{"formula": "indium fluoride InF", "sg": "P4/nmm", "case": "(100) surface, InF termination above InF", "xc": "r²SCAN+rVV10", "mean tensile surface stress (τ11 + τ22)/2 [N/m]": 0.2}
{"formula": "monoclinic HfO2", "sg": "P21/c", "case": "Li_i-S_O pair", "xc": "DFT (r2SCAN)", "remark": "S_O–Li_i(+5) may not be converged; a level of S_O–Li_i may be missing", "binding energy Eb (positive if bound) for S_O^+4 + Li_i^+1 ⇌ (S_O–Li_i)^+5 [eV]": -0.51}
{"formula": "NixRu1−xAl (x = 0.5)", "sg": "Pm-3m", "case": "random solid solution", "xc": "DFT (r2SCAN)", "average Ni–Al nearest-neighbor distance [Å]": 2.53, "average Ru–Al nearest-neighbor distance [Å]": 2.54}
{"formula": "Ag2SeO4", "sg": "Fddd", "case": "(111) surface, Ag termination above O, from the bulk band edges", "xc": "hybrid DFT (HSE06)", "ionization energy [eV]": 6.87}
{"formula": "thallium neodymium telluride TlNdTe2", "sg": "R-3m", "case": "(10-110) surface, Te termination above TlNd, from the bulk band edges", "xc": "hybrid DFT (HSE06)", "remark": "4f levels left out", "ionization energy [eV]": 4.31}
{"formula": "Pr-Mn-Al compound PrMn4Al8", "sg": "I4/mmm", "case": "(110) surface, 2 Al termination above 2 Al and 2 Mn and, on the other side, PrMn2 termination above 2 Al", "xc": "DFT (r2SCAN)", "surface energy γ̄ (mean of top and bottom surfaces) [J/m^2]": 1.59, "tensile surface stress averaged over both faces and all in-plane directions [N/m]": 0.7}
{"formula": "Y-Al compound Y5Al", "sg": "P4/mmm", "case": "(101) surface, Y termination above Y and Y and, on the other side, YAl termination above Y", "xc": "DFT (r2SCAN)", "surface energy γ̄ (mean of top and bottom surfaces) [J/m^2]": 1.10, "tensile surface stress averaged over both faces and all in-plane directions [N/m]": 0.9}
{"formula": "gallium sulfide GaS", "sg": "R3m", "case": "(0001) surface, S termination above Ga, from the bulk band edges", "xc": "hybrid DFT (HSE06)", "ionization energy [eV]": 6.09, "experiment": "GaS (P63/mmc): ionisation energy 6.5 eV"}
{"formula": "cesium chromium oxide Cs2CrO4", "sg": "Pnma", "case": "(101) surface, O termination above O, from the bulk band edges", "xc": "hybrid DFT (HSE06)", "conduction band minimum below the vacuum level [eV]": 2.69}
{"formula": "PtP2O7", "sg": "P21/c", "xc": "DFT (r2SCAN)", "ΔHf [eV atom⁻¹]": -1.77}
{"formula": "tetragonal LaOF", "case": "La_i defect", "xc": "r²SCAN with HSE06 band edges", "remark": "further charges may be stable", "number of unpaired spins in charge state +3": 0.00, "number of unpaired spins in charge state +2": 1, "number of unpaired spins in charge state +1": 2}
{"formula": "cubic Y2O3", "sg": "Ia-3", "case": "V_O-F_O pair", "xc": "DFT (r2SCAN)", "binding energy Eb (positive if bound) for F_O^+1 + V_O^+2 ⇌ (F_O–V_O)^+3 [eV]": -0.50, "binding energy Eb (positive if bound) for F_O^+1 + V_O^+1 ⇌ (F_O–V_O)^+2 [eV]": -0.25, "binding energy Eb (positive if bound) for F_O^+1 + V_O^0 ⇌ (F_O–V_O)^+1 [eV]": 0.06, "binding energy Eb (positive if bound) for F_O^0 + V_O^0 ⇌ (F_O–V_O)^0 [eV]": 0.18, "binding energy Eb (positive if bound) for F_O^-1 + V_O^-1 ⇌ (F_O–V_O)^-2 [eV]": -0.06}
{"formula": "rhombohedral Bi", "case": "isolated Co solute atom", "xc": "r²SCAN+rVV10", "remark": "it replaces Bi", "solution energy relative to the elemental solute [eV]": 2.26, "enthalpy of solution at saturation [eV]": 2.26, "solute relaxation volume [Å³ per solute atom]": -28.8, "solute magnetic moment [μ_B]": 1.7}
{"formula": "Bi2GeO5", "sg": "Cmc21", "case": "Sn on Bi's site", "xc": "hybrid DFT (HSE06)", "trap level Et − Ev (+1/-1) [eV]": 2.32, "trap depth Ec − Et (+1/-1) [eV]": 1.47}
{"formula": "cerium osmium boride CeOs4B4", "sg": "P42/n", "case": "(110) surface, half a layer of Ce termination above B", "xc": "DFT (r2SCAN)", "outward relaxation of surface Ce atoms relative to the slab center [Å]": -0.22}
{"formula": "HfxTi1−xO2 (x = 0.95)", "sg": "P21/c", "case": "random solid solution", "xc": "DFT (r2SCAN)", "ΔHf [eV atom⁻¹]": -3.77}